Simulation summary

Task: estimate the HSE06+D3(BJ) result for an S vacancy with added H near the interface of amorphous HfO2 on monolayer WS2 (1.5 Å into the monolayer WS2 from interface 1) (remark: one site in one model; the passivant doesn't stay bonded at the defect; its depth differs with its charge).
Answer: net spin moment of the cell at charge 0 1 Bohr magnetons, length of the shortest bond formed by the H atom, with O, charge state 0 0.968 Å, intrinsic atomic orbital charge, H atom, q = 0 0.35 e and Hirshfeld spin population of the most spin-polarized atom, W, charge state 0 0.46 Bohr magnetons

Task: estimate the HSE06 result for an N vacancy with added O near the interface of Si3N4 on the polar faces of Al0.25Ga0.75N (1.4 Å into the amorphous Si3N4 from interface 2, the N face, (000-1), of Al0.25Ga0.75N against Si3N4) (remark: one site in one model).
Answer: net spin moment of the cell at charge -1 0.00 Bohr magnetons, length of the shortest bond formed by the O atom, with Si, charge state -1 1.616 Å and intrinsic atomic orbital charge, O atom, q = -1 -0.90 e

Q: What does HSE06 give for V_O with added H near the a-SiO$_2$/a-InGaZnO$_4$ interface (0.1 Å from interface 2 on the amorphous SiO$_2$ side) (remark: one site in one model; the passivant doesn't stay bonded at the defect; its depth differs with its charge)?
A: The net spin moment of the cell at charge +3 is 0.00 Bohr magnetons, the length of the shortest bond formed by the H atom, with O, charge state +3 is 0.978 Å and the intrinsic atomic orbital charge, H atom, q = +3 is 0.38 e.

Task: estimate the HSE06 result for interstitial H near the interface of amorphous Al2O3 on ZnO(11-20) (2.3 Å into the ZnO from interface 1, bonded to 1 O at charge +1, bonded to 2 Zn at charge -1) (remark: one site in one model).
Answer: net spin moment of the cell at charge +1 0.00 Bohr magnetons, length of the shortest bond formed by the H atom, with O, charge state +1 0.969 Å and intrinsic atomic orbital charge, H atom, q = +1 0.33 e

Task: estimate the HSE06 result for a Si dangling bond (backed by three Si) with P in place of the Si near the interface of nitrided SiO2 on Si(001) (located in Si, interface 1 at a distance of 1.4 Å) (remark: one site in one model).
Answer: net spin moment of the cell at charge 0 0.00 Bohr magnetons, length of the shortest bond formed by the P atom, with Si, charge state 0 2.288 Å and intrinsic atomic orbital charge, P atom, q = 0 -0.26 e

Task: estimate the HSE06 result for the B interstitial embedded within the layer of free-standing monolayer InSe (remark: the same atoms are lower as another defect; such sites, shapes and spins missed their lab check).
Answer: overall spin moment when the charge is +2 1 Bohr magnetons, nearest-neighbor distance of the B atom (to Se) in the +2 charge state 1.98 Å, Bader charge of the B atom in charge state +2 0.26 e, overall spin moment when the charge is +1 0.0 Bohr magnetons, nearest-neighbor distance of the B atom (to Se) in the +1 charge state 2.07 Å and Bader charge of the B atom in charge state +1 0.10 e

Task: estimate the HSE06 result for an O vacancy with added 2 H near the interface of La-doped HfO2/SiO2 on Si(001) (0.2 Å into amorphous HfO$_2$ from interface 2, the first SiO$_2$/HfO$_2$ interface) (remark: one site in one model; the passivant doesn't stay bonded at the defect; its depth differs with its charge).
Answer: net spin moment of the cell at charge +3 1 Bohr magnetons and Hirshfeld spin population of the most spin-polarized atom, La, charge state +3 0.43 Bohr magnetons

Task: estimate the HSE06 result for substitutional point defect Zr_B in an unsupported h-BN monolayer (remark: such sites, shapes and spins missed their lab check).
Answer: overall spin moment when the charge is -1 2 Bohr magnetons, nearest-neighbor distance of the Zr atom (to N) in the -1 charge state 2.08 Å and Bader charge of the Zr atom in charge state -1 1.18 e